orthorhombic MgAgN in #62, (010) face, 5.4 Å film by PBEsol => computed band gap 0.00 eV
orthorhombic CaHfSi₂ in #38, (010) face, 10.0 Å film by revPBE => computed band gap 0.00 eV
Ga5PSb4 in R3m, Ge substituting for Ga (site 3 of 5), 6.67% Ge by LDA => density of states within about 0.4 eV of the Fermi level 0.125 states/eV per atom
romarchite (SnO) by PBE+D3(BJ) => lattice constant a 3.838 Å, lattice constant c 4.760 Å, density 6.383 g/cm³, mean distance to the nearest neighbour 2.241 Å, mean spacing of the layers 4.760 Å [observed: a = 3.802, c = 4.836 Å (tetragonal), density = 6.446 g/cm³ (tetragonal)]